Simulation summary

compound  symmetry  theory  remark  highest-frequency Γ mode without LO–TO splitting [1/cm]
LaAgSeS  R-3m  r2SCAN+rVV10  without LO-TO splitting  274
Ca2NiMnO6  P312  r2SCAN+U  without LO-TO splitting  683